First-principles data

amorphous InGaZnO4, O atom (bonded to 1 In, 1 Ga and 1 Zn; 2.82 Å from the defect) at an O vacancy (charge +2; the missing O was bonded to 2 In and 1 Ga; nearest metals In at 2.3 Å, In at 2.5 Å, Ga at 3.0 Å, In at 3.2 Å and Ga at 3.4 Å) | HSE06 on r²SCAN geometries (remark: such values missed their lab check; a learned potential made the glass) | quadrupole coupling C_Q of ¹⁷O 5.51 MHz